PBE gives a (0001) film of Re3Ni (about 9 Å thick, with Pd for the outermost Ni) a mean distance to the nearest neighbour of 2.603 Å, a height between the outermost atoms of 6.866 Å and a distance from a replaced site to the nearest atom of the rest of the film of 2.713 Å. PBE+D3(BJ) gives a sheet of monoclinic ordered MoSe0.5Te1.5 [No. 6] (1 layer) a mean distance to the nearest neighbour of 2.659 Å, a height between the outermost atoms of 10.47 Å, a lattice constant a of 3.396 Å and a lattice constant b of 6.218 Å.